DFT results

GGA-PBE predicts that Ho₂MnRu₄Ga₉ (space group I4/mmm, No. 139) has a V/N of 16 Å³/atom.